Relaxed structures from a DFT study of the reaction Si-O + NH3 → Si-NH2 + H-O of one molecule with one Si-O bond in amorphous Zn2SiO4

They can include metastable forms, forms that only their symmetry keeps from distorting, and reference structures, such as a clean host or a free molecule. Many lattices were held, and may come from another functional. Learned potentials proposed many of the starting structures, and made any amorphous part.

A cell of the film with the gas or its products, at a minimum along the reaction's path (3 H, 1 N, 64 O, 16 Si and 32 Zn atoms), relaxed in r2SCAN+rVV10:
116
Lattice="10.739 0.0169 0.0039 0.0152 11.0686 -0.0798 0.0043 -0.0804 10.8331" pbc="T T T"
Si 3.365 3.852 0.089
O 10.178 8.955 0.195
Si 2.952 6.928 0.269
Zn 6.141 8.185 0.277
O 3.412 0.194 0.37
O 9.528 2.907 0.51
O 3.632 5.444 0.456
O 8.21 7.104 0.484
O 6.417 1.419 0.638
Si 7.387 0.118 0.712
Zn 0.767 2.604 0.916
Zn 10.467 10.676 1.047
O 10.598 6.466 1.103
Si 9.589 7.758 1.118
O 6.449 9.938 1.123
Zn 3.258 9.402 1.27
Zn 4.489 1.292 1.544
O 3.74 3.129 1.52
O 6.637 4.28 1.458
O 8.68 0.214 1.724
O 2.443 7.572 1.685
O 5.779 7.132 1.806
Zn 8.312 3.309 1.937
Zn 7.452 5.971 1.974
O 0.882 4.207 2.138
Zn 4.907 4.499 2.391
Si 10.685 5.507 2.408
O 1.494 1.606 2.747
O 9.372 8.228 2.655
O 9.14 5.029 2.821
O 3.113 10.46 2.839
Zn 6.076 10.043 3.032
O 0.408 10.367 2.969
O 5.509 0.874 3.18
Si 5.357 7.151 3.37
Si 1.751 0.166 3.463
O 7.908 2.249 3.461
Zn 2.435 6.724 3.508
Zn 8.946 11.039 3.545
O 4.209 5.99 3.552
Zn 1.475 3.222 3.697
O 0.538 6.324 3.679
Si 6.341 2.077 3.896
O 5.416 3.4 3.938
Zn 0.265 8.539 3.878
O 4.935 8.642 3.865
O 6.764 6.6 4.01
O 7.545 9.813 4.25
Zn 8.321 8.021 4.338
O 2.072 8.316 4.718
Zn 3.767 9.94 4.829
Zn 9.431 5.003 4.885
O 2.144 0.224 5.052
O 10.63 3.471 5.11
O 2.325 4.122 5.17
O 9.507 0.687 5.354
O 6.639 1.672 5.444
Zn 8.778 2.448 5.433
Zn 4.211 3.792 5.383
O 9.987 9.157 5.476
O 8.887 6.662 5.566
Zn 7.021 5.878 5.841
O 7.979 4.061 6.074
Zn 6.843 9.691 6.072
Si 1.042 3.945 6.227
O 5.257 10.828 6.225
O 3.279 6.688 6.267
Si 2.337 8.011 6.305
Si 9.766 10.51 6.32
Si 5.565 1.331 6.616
O 4.206 2.194 6.576
O 5.258 4.982 6.625
O 6.519 7.883 6.652
Zn 10.195 7.059 6.86
O 3.214 9.287 6.865
Zn 2.117 10.972 6.882
O 0.497 5.24 7.007
O 1.418 2.767 7.268
O 1.112 7.907 7.306
O 8.385 10.363 7.265
Si 4.048 5.8 7.383
O 0.214 10.855 7.367
Zn 6.994 3.896 7.736
O 6.395 1.79 7.944
H 5.092 10.585 7.95
O 3.075 4.793 8.137
Si 6.359 7.288 8.137
Zn 3.268 2.771 8.235
O 7.213 5.92 8.273
Zn 0.479 1.514 8.361
O 4.743 6.941 8.371
Zn 7.977 0.912 8.532
O 2.454 0.877 8.745
O 9.626 7.663 8.665
O 9.49 2.132 8.756
Zn 3.709 8.851 8.892
N 5.016 10.357 8.948
Zn 1.208 5.069 8.974
Zn 8.596 9.185 9.091
Zn 0.663 8.202 9.327
O 6.778 8.322 9.301
H 5.929 10.039 9.268
O 10.044 4.703 9.504
Zn 8.73 6.149 9.521
H 4.733 0.11 9.567
O 7.65 3.671 9.594
O 1.994 9.581 9.704
Si 9.226 3.345 9.825
O 4.454 3.186 9.851
O 1.858 6.723 9.917
O 8.032 10.802 9.987
Si 2.172 0.078 10.164
O 1.882 3.475 10.35
Zn 6.193 3.114 10.687
O 4.068 8.044 10.718
O 0.794 0.687 10.82

A cell of the film with the gas or its products, at a minimum along the reaction's path (3 H, 1 N, 64 O, 16 Si and 32 Zn atoms), relaxed in r2SCAN+rVV10:
116
Lattice="10.739 0.0169 0.0039 0.0152 11.0686 -0.0798 0.0043 -0.0804 10.8331" pbc="T T T"
O 0.811 0.813 0.133
Si 3.407 3.908 0.167
Si 3.021 6.985 0.169
Zn 6.146 8.211 0.205
O 10.176 8.984 0.164
O 3.525 0.298 0.299
O 3.681 5.509 0.399
O 8.242 7.097 0.408
Si 7.396 0.132 0.714
O 6.427 1.433 0.679
O 9.512 2.98 0.657
Zn 0.763 2.69 0.982
Zn 10.412 10.688 1.046
O 10.623 6.494 1.103
Si 9.599 7.769 1.073
Zn 3.182 9.467 1.097
O 6.488 9.927 1.096
Zn 4.54 1.322 1.582
O 3.753 3.169 1.601
O 6.629 4.184 1.629
O 2.539 7.625 1.602
O 8.663 0.277 1.749
O 5.849 7.087 1.702
Zn 7.483 5.9 1.831
Zn 8.26 3.17 2.126
O 0.966 4.319 2.189
Si 10.702 5.572 2.436
O 9.36 8.242 2.603
O 2.9 10.517 2.649
Zn 4.95 4.341 2.655
O 1.336 1.695 2.78
O 9.172 5.044 2.843
Zn 6.166 9.98 2.999
O 0.28 10.406 3.026
Si 5.37 7.109 3.248
O 5.431 0.736 3.258
Si 1.62 0.239 3.417
Zn 2.474 6.786 3.428
O 4.211 5.98 3.478
Zn 8.972 11.027 3.575
O 7.774 2.113 3.666
Zn 1.503 3.307 3.736
O 0.572 6.459 3.667
O 4.916 8.613 3.675
Zn 0.256 8.539 3.919
O 6.734 6.566 3.975
Si 6.223 1.847 4.164
O 5.292 3.175 4.175
Zn 8.302 7.898 4.212
O 7.611 9.739 4.224
Zn 3.608 9.863 4.408
O 2.18 8.378 4.75
Zn 9.369 4.957 4.915
O 2.169 0.24 4.96
O 10.621 3.489 5.123
O 2.354 4.059 5.272
O 9.531 0.682 5.396
Zn 8.728 2.393 5.525
O 8.865 6.65 5.548
O 10.026 9.141 5.525
O 6.458 1.358 5.694
Zn 4.147 3.443 5.691
Zn 6.965 5.843 5.824
Zn 7.01 9.571 6.045
O 7.94 4.019 6.075
O 5.222 10.504 6.064
Si 1.011 3.934 6.269
O 3.352 6.734 6.32
Si 2.419 8.064 6.359
Si 9.827 10.507 6.354
O 6.438 7.822 6.607
H 4.578 9.91 6.557
O 5.23 4.852 6.658
O 4.053 1.79 6.846
Zn 10.204 7.109 6.81
Zn 2.221 0.213 6.885
O 0.468 5.239 7.035
O 3.221 9.367 6.992
Si 5.466 0.965 7.055
O 1.356 2.722 7.281
O 1.142 7.919 7.28
O 8.427 10.373 7.29
Si 4.061 5.748 7.401
O 0.303 10.872 7.354
Zn 6.976 3.889 7.782
O 6.461 1.924 8.034
O 3.035 4.746 8.108
Si 6.353 7.259 8.118
O 7.297 5.943 8.214
Zn 0.417 1.5 8.415
Zn 3.192 2.772 8.412
O 4.809 6.785 8.43
N 5.136 10.894 8.532
Zn 8.008 0.956 8.567
O 9.667 7.708 8.636
O 2.348 0.951 8.826
H 6.013 10.408 8.762
O 9.486 2.158 8.915
Zn 3.863 9.291 8.917
Zn 1.215 5.105 8.991
Zn 8.589 9.182 9.115
O 6.719 8.402 9.207
Zn 0.73 8.268 9.266
H 4.995 0.454 9.414
Zn 8.804 6.153 9.449
O 10.101 4.707 9.589
O 7.676 3.797 9.707
O 2.035 9.652 9.844
O 4.484 3.212 9.93
O 1.878 6.767 9.872
Si 9.23 3.396 9.958
O 8.063 10.823 10
Si 2.172 0.175 10.247
O 1.928 3.498 10.415
O 4.111 8.143 10.574
Zn 6.223 3.146 10.749

A cell of the film after the reaction (3 H, 1 N, 64 O, 16 Si and 32 Zn atoms), relaxed in r2SCAN+rVV10:
116
Lattice="10.739 0.0169 0.0039 0.0152 11.0686 -0.0798 0.0043 -0.0804 10.8331" pbc="T T T"
O 4.082 8.085 -0.041
O 0.939 0.732 0.108
Si 3.414 3.832 0.18
O 3.627 0.074 0.285
Si 2.926 6.912 0.343
Zn 6.188 8.184 0.314
O 10.225 8.961 0.274
O 3.549 5.424 0.508
O 8.25 7.118 0.451
O 6.456 1.368 0.571
O 9.648 2.973 0.674
Si 7.434 0.085 0.751
Zn 0.865 2.595 1
Zn 10.461 10.711 1.068
O 10.593 6.467 1.157
Si 9.594 7.765 1.159
O 6.571 9.886 1.225
Zn 4.612 1.261 1.45
Zn 3.397 9.355 1.352
O 3.753 3.062 1.599
O 6.703 4.02 1.634
O 5.873 6.746 1.551
O 2.371 7.541 1.73
O 8.702 0.344 1.773
Zn 7.56 5.751 1.765
Zn 8.366 3.052 2.115
O 1.006 4.303 2.193
Si 10.693 5.51 2.46
Zn 4.986 4.27 2.564
O 9.315 8.199 2.69
O 2.809 10.554 2.708
O 1.226 1.669 2.827
O 9.165 4.968 2.852
Si 5.317 7.021 3.047
O 4.715 8.537 3.048
O 0.209 10.378 3.078
O 5.548 0.91 3.167
Zn 6.066 10.032 3.18
O 4.188 5.89 3.421
Si 1.528 0.23 3.515
Zn 2.413 6.6 3.508
Zn 8.953 11.036 3.619
O 7.896 2.146 3.748
O 0.502 6.36 3.746
Zn 1.477 3.274 3.757
Zn 0.169 8.498 3.94
O 6.619 6.738 3.983
Si 6.315 1.963 4.133
O 5.436 3.317 4.207
Zn 8.183 8.004 4.313
Zn 3.427 9.571 4.295
O 7.578 9.829 4.358
O 2.062 8.29 4.797
Zn 9.389 5.014 4.938
H 4.856 0.141 5.085
O 1.984 0.25 5.067
O 10.632 3.496 5.149
O 4.962 10.254 5.115
O 2.345 4.087 5.263
O 9.559 0.681 5.455
Zn 8.88 2.445 5.565
Zn 4.181 3.641 5.608
O 8.784 6.673 5.567
O 10.039 9.116 5.617
O 6.417 1.354 5.666
Zn 6.894 5.924 5.777
O 7.978 4.046 6.095
Zn 6.705 9.793 6.178
Si 1.023 3.949 6.292
O 3.3 6.685 6.278
Si 2.364 8.008 6.399
Si 9.807 10.502 6.411
O 5.274 4.985 6.65
O 6.455 7.898 6.656
Zn 10.133 7.189 6.815
O 4.254 2.145 6.899
Zn 2.157 10.949 6.867
O 0.456 5.273 7.002
Si 5.671 1.428 7.13
O 3.221 9.239 7.099
O 1.373 2.783 7.348
O 8.426 10.417 7.341
Si 4.056 5.776 7.39
O 1.124 7.844 7.37
H 4.705 10.35 7.405
O 0.264 10.833 7.459
N 5.562 10.864 7.64
Zn 7.207 4.086 7.864
O 6.699 2.149 8.146
O 3.062 4.786 8.14
Si 6.304 7.357 8.159
O 7.207 6.027 8.361
O 4.712 6.903 8.412
Zn 0.525 1.474 8.468
Zn 3.164 2.77 8.453
Zn 8.155 0.954 8.646
H 5.775 10.72 8.629
O 9.585 7.72 8.661
O 2.479 0.839 8.785
O 9.59 2.219 8.936
Zn 1.239 5.186 8.918
Zn 3.421 8.47 8.971
Zn 8.459 9.189 9.025
O 6.596 8.481 9.28
Zn 0.567 8.275 9.389
Zn 8.79 6.158 9.533
O 10.202 4.779 9.62
O 7.823 3.926 9.822
O 1.989 9.555 9.764
O 4.543 3.249 9.945
O 1.928 6.821 9.883
Si 9.368 3.444 9.999
O 8.132 10.786 10.047
Si 2.286 0.031 10.212
O 1.972 3.37 10.378
Zn 6.311 3.104 10.688

A cell of the film after the gas was taken out (64 O, 16 Si and 32 Zn atoms), relaxed in r2SCAN+rVV10:
112
Lattice="10.739 0.0169 0.0039 0.0152 11.0686 -0.0798 0.0043 -0.0804 10.8331" pbc="T T T"
O 0.904 0.77 0.024
Si 3.39 3.875 0.085
Si 2.961 6.953 0.249
Zn 6.148 8.274 0.227
O 10.259 8.96 0.218
O 3.557 0.133 0.276
O 3.625 5.472 0.448
O 8.214 7.172 0.447
O 9.542 2.921 0.532
Si 7.445 0.137 0.72
O 6.504 1.461 0.68
Zn 0.792 2.618 0.923
Zn 10.525 10.692 1.05
O 10.585 6.463 1.094
Si 9.604 7.781 1.112
O 6.504 9.968 1.141
Zn 3.292 9.425 1.249
Zn 4.552 1.273 1.493
O 3.782 3.123 1.496
O 6.645 4.297 1.474
O 8.739 0.23 1.74
O 2.47 7.611 1.66
O 5.786 7.197 1.754
Zn 7.452 6.003 1.921
Zn 8.3 3.292 1.963
O 0.892 4.222 2.149
Zn 4.927 4.468 2.433
Si 10.686 5.52 2.411
O 9.367 8.237 2.649
O 1.496 1.615 2.776
O 9.144 5.039 2.824
O 3.132 10.49 2.8
Zn 6.11 10.045 3.037
O 0.436 10.365 2.986
O 5.503 0.86 3.186
Si 5.365 7.17 3.317
Si 1.779 0.167 3.466
O 7.885 2.247 3.511
O 4.22 6.008 3.5
Zn 2.453 6.753 3.49
Zn 8.951 11.04 3.559
Zn 1.434 3.228 3.719
O 0.557 6.365 3.659
O 4.941 8.648 3.849
Si 6.32 2.042 3.948
Zn 0.269 8.544 3.873
O 5.398 3.371 3.983
O 6.766 6.598 3.955
Zn 8.32 8.017 4.335
O 7.549 9.811 4.285
O 2.097 8.349 4.723
Zn 3.807 9.943 4.83
Zn 9.381 4.981 4.883
O 2.205 0.197 5.053
O 10.599 3.474 5.125
O 2.305 4.105 5.194
O 9.518 0.687 5.365
Zn 4.172 3.693 5.419
O 6.592 1.602 5.493
Zn 8.74 2.43 5.477
O 9.995 9.143 5.48
O 8.862 6.647 5.564
Zn 6.97 5.872 5.797
O 7.934 4.055 6.095
Zn 6.815 9.666 6.11
Si 1.013 3.94 6.246
O 3.246 6.654 6.229
Si 2.324 7.992 6.3
Si 9.779 10.5 6.322
O 5.223 10.75 6.334
O 4.181 2.127 6.617
O 5.241 4.945 6.619
O 6.491 7.815 6.605
Si 5.535 1.247 6.699
Zn 10.171 7.059 6.857
O 3.221 9.23 6.941
Zn 2.174 10.981 6.885
O 0.466 5.239 7.018
O 1.387 2.76 7.279
Si 4.014 5.76 7.341
O 1.101 7.884 7.305
O 8.391 10.366 7.258
O 0.246 10.835 7.352
Zn 6.96 3.919 7.766
O 6.372 1.76 8
O 3.038 4.772 8.11
Si 6.295 7.309 8.121
Zn 3.259 2.762 8.258
O 4.685 6.912 8.332
Zn 0.479 1.483 8.361
O 7.151 5.96 8.37
Zn 7.972 0.914 8.555
O 2.486 0.886 8.724
O 9.574 7.703 8.654
O 9.504 2.124 8.784
Zn 3.543 8.632 8.825
Zn 1.202 5.083 8.977
Zn 8.469 9.195 9.021
O 6.588 8.481 9.196
Zn 0.603 8.251 9.333
O 10.046 4.714 9.519
Zn 8.731 6.156 9.516
O 7.664 3.675 9.598
O 2.01 9.597 9.656
O 4.482 3.25 9.832
Si 9.238 3.347 9.841
O 1.88 6.775 9.874
O 8.103 10.812 10.007
Si 2.262 0.079 10.141
O 1.903 3.491 10.354
Zn 6.202 3.123 10.692
O 4.073 8.077 10.653

A cell of the film with the gas or its products, at a minimum along the reaction's path (3 H, 1 N, 64 O, 16 Si and 32 Zn atoms), relaxed in r2SCAN+rVV10:
116
Lattice="10.739 0.0169 0.0039 0.0152 11.0686 -0.0798 0.0043 -0.0804 10.8331" pbc="T T T"
O 4.085 8.056 0.034
Si 3.313 3.799 0.137
O 9.997 8.973 0.215
Si 2.957 6.866 0.252
O 3.317 0.378 0.407
O 8.244 6.994 0.374
Zn 6.026 8.127 0.406
O 9.43 2.934 0.455
O 3.631 5.382 0.465
Si 7.32 0.111 0.748
O 6.339 1.401 0.682
Zn 0.655 2.64 0.828
Zn 10.388 10.728 0.917
O 10.592 6.462 1.143
Si 9.537 7.7 1.101
Zn 2.926 9.328 1.075
O 6.456 9.904 1.195
O 6.527 4.142 1.442
Zn 4.466 1.308 1.587
O 3.609 3.108 1.603
O 2.304 7.438 1.646
O 8.645 0.279 1.693
Zn 7.458 5.787 1.693
Zn 8.24 3.199 1.952
O 6.009 7.058 1.994
O 0.814 4.195 2.08
Zn 4.855 4.443 2.421
Si 10.54 5.427 2.401
O 1.239 1.569 2.549
O 9.278 8.134 2.647
O 8.996 4.961 2.691
O 2.806 10.362 2.658
O 0.185 10.316 2.908
Zn 6.009 10.014 3.091
Si 1.516 0.164 3.299
O 5.411 0.827 3.271
Zn 2.287 6.551 3.386
O 7.834 2.16 3.489
Zn 1.503 3.167 3.548
O 4.112 5.952 3.484
Si 5.279 7.098 3.452
Zn 8.939 10.966 3.509
O 0.383 6.155 3.743
O 4.781 8.625 3.737
Zn 0.129 8.449 3.863
Si 6.28 2.022 3.967
O 5.389 3.366 3.967
Zn 8.095 7.831 4.144
O 7.548 9.731 4.231
O 6.505 6.681 4.412
Zn 3.315 9.681 4.45
O 1.95 8.074 4.676
O 1.977 0.285 4.846
O 10.695 3.335 5.007
O 2.392 3.874 5.106
O 9.487 0.686 5.308
Zn 8.85 2.498 5.294
Zn 9.867 5.166 5.377
O 6.58 1.72 5.538
Zn 4.241 3.636 5.475
O 10.091 9.219 5.529
O 8.888 6.772 5.555
Zn 7.154 5.705 5.897
Zn 7.063 9.679 6.083
Si 1.12 3.668 6.155
O 8.165 4.043 6.162
Si 2.348 7.93 6.274
Si 9.836 10.601 6.33
O 3.453 6.74 6.397
O 3.074 9.406 6.49
O 5.503 10.793 6.483
Zn 2.11 0.381 6.749
O 4.143 2.002 6.672
O 5.288 4.798 6.694
Si 5.6 1.304 6.766
Zn 10.029 7.635 6.79
O 0.543 4.989 6.88
O 6.097 8.205 6.946
O 1.433 2.459 7.19
O 1.164 7.757 7.306
O 8.484 10.39 7.288
O 0.296 10.93 7.346
Si 4.11 5.676 7.458
Zn 4.627 9.446 7.562
Zn 7.011 3.849 7.717
O 3.019 4.655 8.026
O 7.396 6.082 7.971
O 6.403 1.864 8.07
Zn 3.248 2.673 8.349
Si 6.323 7.265 8.251
Zn 8.004 0.883 8.512
Zn 0.408 1.452 8.57
O 4.876 6.57 8.591
O 2.533 0.736 8.731
O 9.406 2.213 8.705
O 9.714 7.793 8.673
Zn 1.208 5.08 8.862
Zn 0.835 8.194 9.266
N 4.991 10.21 9.297
Zn 8.814 6.195 9.364
Zn 8.595 9.128 9.39
H 6.002 10.197 9.438
H 4.637 0.088 9.547
O 10.071 4.722 9.453
O 6.797 8.199 9.472
O 7.609 3.869 9.597
Si 9.169 3.422 9.784
O 4.412 3.12 9.917
O 1.888 6.647 9.876
H 4.573 9.599 10.005
O 7.907 10.812 9.99
O 1.881 9.565 10.119
Si 2.143 0.088 10.181
O 1.863 3.429 10.304
O 0.67 0.767 10.61
Zn 6.19 3.055 10.62

A cell of the film after the reaction (3 H, 1 N, 64 O, 16 Si and 32 Zn atoms), relaxed in r2SCAN+rVV10:
116
Lattice="10.739 0.0169 0.0039 0.0152 11.0686 -0.0798 0.0043 -0.0804 10.8331" pbc="T T T"
Si 3.344 3.821 0.123
O 3.982 8.103 0.074
O 10.291 8.902 0.199
O 8.324 7.063 0.331
O 9.524 2.873 0.418
Si 2.879 6.875 0.35
Zn 5.977 8.143 0.366
O 3.593 5.406 0.517
O 6.395 1.379 0.645
O 3.261 0.099 0.738
Si 7.389 0.088 0.695
Zn 0.775 2.498 0.798
Zn 10.54 10.716 0.88
O 10.643 6.403 1.146
Si 9.655 7.693 1.071
O 6.481 9.901 1.139
O 6.597 4.132 1.399
O 3.703 3.075 1.545
Zn 3.226 9.283 1.548
O 8.722 0.203 1.646
Zn 4.523 1.277 1.559
Zn 7.539 5.786 1.587
O 2.315 7.467 1.778
Zn 8.312 3.174 1.908
O 6.01 6.98 1.887
O 0.831 4.126 2.088
Zn 4.923 4.42 2.381
Si 10.577 5.37 2.4
O 1.312 1.553 2.502
O 9.36 8.155 2.606
O 9.013 4.944 2.659
O 0.247 10.339 2.922
Zn 6.077 10.039 3.046
O 2.88 10.407 3.045
O 5.467 0.833 3.249
Si 1.52 0.23 3.416
Si 5.311 7.071 3.357
O 7.882 2.152 3.457
O 4.152 5.924 3.465
Zn 2.302 6.468 3.516
O 4.771 8.614 3.511
Zn 8.982 10.982 3.484
Zn 1.44 3.109 3.606
O 0.39 6.101 3.756
Zn 0.201 8.504 3.833
Si 6.33 2.03 3.944
O 5.441 3.378 3.955
Zn 8.162 7.844 4.096
O 7.569 9.728 4.208
O 6.52 6.751 4.367
Zn 3.507 9.621 4.64
O 1.951 8.061 4.715
O 1.715 0.642 4.941
O 10.673 3.353 5.037
O 2.366 3.926 5.116
O 9.442 0.684 5.314
Zn 8.852 2.51 5.313
Zn 4.231 3.682 5.417
Zn 9.867 5.195 5.354
O 6.618 1.709 5.514
O 8.864 6.788 5.547
O 10.111 9.232 5.51
Zn 7.132 5.728 5.859
Zn 7.028 9.697 6.046
O 8.131 4.068 6.146
Si 1.1 3.707 6.185
Si 2.326 7.946 6.318
Si 9.847 10.609 6.325
O 3.426 6.746 6.388
O 5.452 10.814 6.433
O 3.1 9.407 6.519
O 4.173 2.073 6.626
Si 5.602 1.329 6.725
O 5.264 4.834 6.684
Zn 2.064 0.529 6.764
Zn 10.05 7.641 6.751
O 0.523 5.052 6.873
O 6.021 8.266 6.948
O 1.398 2.536 7.252
O 8.465 10.374 7.264
O 1.151 7.771 7.358
O 0.283 10.928 7.366
Si 4.086 5.702 7.455
Zn 7.001 3.872 7.709
Zn 4.646 9.573 7.706
O 6.409 1.856 8.043
O 7.329 6.114 7.971
O 2.991 4.707 8.052
Si 6.256 7.303 8.235
Zn 3.253 2.748 8.306
Zn 8.04 0.919 8.478
O 4.818 6.609 8.599
O 9.607 7.81 8.62
O 2.574 0.892 8.708
O 9.497 2.189 8.681
Zn 0.494 1.334 8.751
Zn 1.199 5.09 8.88
Zn 8.463 9.178 9.168
H 4.982 0.341 9.325
Zn 8.784 6.183 9.326
Zn 0.67 8.153 9.335
O 10.076 4.74 9.449
O 6.697 8.268 9.446
N 4.486 10.528 9.366
O 7.665 3.829 9.57
O 2.16 9.433 9.665
Si 9.235 3.392 9.759
H 2.934 8.83 9.832
O 4.453 3.198 9.878
O 1.826 6.672 9.963
O 8 10.832 9.951
Si 2.651 -0.063 10.053
H 4.997 10.062 10.114
O 1.89 3.435 10.318
O 0.969 0.531 10.563
Zn 6.224 3.038 10.59

A cell of the film after the gas was taken out (64 O, 16 Si and 32 Zn atoms), relaxed in r2SCAN+rVV10:
112
Lattice="10.739 0.0169 0.0039 0.0152 11.0686 -0.0798 0.0043 -0.0804 10.8331" pbc="T T T"
Si 3.352 3.82 0.144
Si 2.94 6.875 0.206
O 9.979 9.005 0.215
O 3.481 0.255 0.271
Zn 5.934 8.233 0.276
O 3.619 5.401 0.44
O 8.189 7.056 0.367
O 9.471 2.924 0.555
Si 7.345 0.136 0.73
O 6.401 1.452 0.694
Zn 0.71 2.645 0.845
Zn 10.39 10.763 0.892
Zn 3.016 9.362 0.951
Si 9.48 7.76 1.113
O 6.467 9.926 1.148
O 10.54 6.522 1.166
Zn 4.503 1.273 1.49
O 6.518 4.143 1.533
O 3.635 3.089 1.597
O 2.342 7.468 1.614
O 8.647 0.283 1.719
Zn 7.398 5.834 1.696
O 5.898 7.109 1.851
Zn 8.2 3.165 2.035
O 0.837 4.258 2.075
Si 10.514 5.455 2.397
O 1.258 1.6 2.573
Zn 4.866 4.331 2.55
O 2.777 10.36 2.559
O 8.979 4.962 2.685
O 9.202 8.191 2.66
O 0.177 10.34 2.917
Zn 6.015 9.955 3.031
O 5.36 0.751 3.208
Si 1.527 0.166 3.267
Zn 2.269 6.569 3.335
Si 5.249 7.077 3.338
O 4.093 5.924 3.45
Zn 1.51 3.216 3.542
Zn 8.912 10.944 3.522
O 7.768 2.085 3.586
O 0.353 6.201 3.741
O 4.781 8.592 3.737
Zn 0.099 8.468 3.833
Si 6.215 1.853 4.048
O 5.378 3.232 4.107
O 6.537 6.594 4.201
Zn 8.057 7.879 4.215
Zn 3.28 9.64 4.345
O 7.474 9.761 4.301
O 1.932 8.117 4.652
O 2.052 0.236 4.811
O 10.688 3.365 4.992
O 2.391 3.869 5.125
O 9.516 0.682 5.3
Zn 8.885 2.485 5.274
Zn 9.843 5.189 5.361
O 10.043 9.204 5.52
O 6.414 1.27 5.564
Zn 4.205 3.532 5.582
O 8.792 6.745 5.589
Zn 7.05 5.594 5.726
O 8.136 4.015 6.104
Si 1.103 3.679 6.159
Zn 7.043 9.824 6.171
O 3.389 6.742 6.343
Si 2.312 7.957 6.253
Si 9.863 10.6 6.326
O 3.119 9.394 6.518
O 5.277 4.85 6.611
Zn 2.163 0.404 6.72
O 4.142 1.908 6.769
Zn 9.973 7.619 6.791
O 6.182 8.137 6.803
O 0.518 4.997 6.885
Si 5.61 1.268 6.99
O 1.416 2.467 7.182
O 1.117 7.792 7.271
O 8.532 10.441 7.316
O 5.665 10.786 7.346
O 0.35 10.923 7.306
Si 4.095 5.698 7.386
Zn 4.665 9.201 7.559
Zn 7.165 3.977 7.789
O 6.526 2.099 8.041
O 3.042 4.656 7.994
O 7.412 6.045 8.04
Si 6.364 7.26 8.175
Zn 3.219 2.675 8.419
Zn 7.999 0.935 8.547
O 4.863 6.654 8.472
Zn 0.424 1.419 8.573
O 2.538 0.753 8.694
O 9.665 7.801 8.675
O 9.452 2.23 8.787
Zn 1.218 5.073 8.852
Zn 0.785 8.194 9.259
O 6.697 8.338 9.33
Zn 8.546 9.174 9.339
Zn 8.846 6.191 9.44
O 10.123 4.728 9.533
O 7.686 3.929 9.714
O 4.458 3.16 9.923
Si 9.229 3.425 9.887
O 1.836 6.638 9.861
O 1.871 9.56 10.026
O 7.998 10.871 10.005
Si 2.217 0.058 10.128
O 1.912 3.411 10.295
O 0.774 0.767 10.647
Zn 6.221 3.107 10.65
O 4.043 7.977 10.704

A cell of the film with the gas or its products, at a minimum along the reaction's path (3 H, 1 N, 64 O, 16 Si and 32 Zn atoms), relaxed in r2SCAN+rVV10:
116
Lattice="11.0656 0.1353 -0.1049 0.1391 10.9908 -0.0523 -0.1065 -0.0518 11.2857" pbc="T T T"
Zn 10.407 3.294 -0.066
O 0.72 1.796 0.064
Si 0.928 6.012 0.138
O 9.889 9.938 0.063
O 4.56 8.043 0.231
O 2.485 6.457 0.396
O 10.94 7.32 0.48
O 7.71 6.905 0.577
O 6.39 2.255 0.739
Zn 6.386 8.547 0.73
Zn 0.794 9.85 0.654
O 7.502 10.108 0.745
O 0.556 4.564 0.805
O 8.691 3.694 0.861
O 3.42 1.567 1.301
Zn 1.924 2.884 1.488
Si 9.104 10.155 1.531
Zn 7.826 5.249 1.76
H 8.323 7.81 1.919
Zn 3.662 8.204 2.015
O 2.036 9.167 2.04
O 8.707 0.604 2.298
Zn 0.566 7.931 2.433
O 10.685 9.843 2.395
Zn 7.039 1.622 2.47
O 3.066 4.361 2.476
N 8.608 8.65 2.456
O 4.744 10.487 2.501
Zn 10.802 4.776 2.602
Si 3.848 0.933 2.742
O 6.225 5.03 2.726
O 5.646 8.221 2.75
O 0.719 2.997 3.023
O 1.015 6.161 2.953
H 7.786 8.948 3.006
Zn 4.831 3.85 3.095
O 9.185 5.634 3.146
H 9.301 8.368 3.145
O 5.066 1.879 3.329
Si 2.477 5.564 3.412
O 3.513 6.827 3.468
Zn 1.137 10.512 3.507
Si 5.512 9.591 3.649
O 2.618 0.735 3.744
Zn 5.99 6.549 3.819
O 6.955 10.167 4.032
Zn 9.014 0.699 4.21
O 10.875 1.1 4.321
O 7.621 2.179 4.267
Si 0.444 2.435 4.538
O 7.703 7.391 4.488
Si 8.821 6.239 4.629
O 2.195 5.036 4.922
O 10.519 3.739 5.022
O 4.645 9.349 5.024
Zn 5.874 2.041 5.218
O 10.213 6.872 5.244
O 4.774 3.687 5.271
Zn 3.778 7.584 5.304
Zn 8.655 3.318 5.399
O 1.537 9.875 5.354
Zn 7.726 9.126 5.469
Zn 0.424 5.3 5.637
O 1.626 2.292 5.667
O 8.213 5.152 5.665
O 5.247 6.311 5.671
Zn 2.437 0.533 5.817
O 8.956 10.74 5.88
Zn 2.785 3.633 6.183
Si 5.098 4.869 6.383
O 2.188 7.467 6.391
O 6.304 0.641 6.472
Si 1.662 8.988 6.7
Si 7.845 0.67 6.933
Zn 4.952 10.292 6.901
O 8.468 2.184 7.011
O 3.809 1.12 7.144
Zn 9.954 7.57 7.069
O 8.138 8.265 7.118
O 6.249 4.305 7.369
O 3.759 4.841 7.39
O 0.919 4.961 7.502
O 0.21 8.809 7.482
Zn 7.795 5.464 7.566
O 2.781 9.772 7.563
Zn 10.168 10.421 7.775
Zn 2.473 6.249 7.927
O 5.764 9.066 8.068
O 9.605 6.009 8.184
O 8.314 10.941 8.294
Si 7.084 8.239 8.394
Si 10.897 5.113 8.612
Zn 9.314 2.213 8.736
O 6.752 6.663 8.686
Si 3.626 1.301 8.76
O 10.708 0.834 8.931
O 2.058 1.601 9.072
Zn 5.188 4.178 9.069
O 10.354 3.75 9.272
O 3.059 7.461 9.347
Zn 3.19 9.445 9.448
O 4.464 2.498 9.465
O 4.161 0.068 9.726
O 7.937 8.699 9.714
O 0.702 5.813 9.815
Si 0.946 0.862 9.997
O 6.947 4.053 10.137
Zn 8.117 10.695 10.247
O 8.312 1.741 10.372
O 4.643 5.554 10.417
O 1.613 10.363 10.385
Zn 6.617 5.958 10.486
Si 3.669 6.798 10.702
Zn 9.163 7.865 10.922
Si 7.484 2.907 11.143
Zn 4.679 1.457 11.168
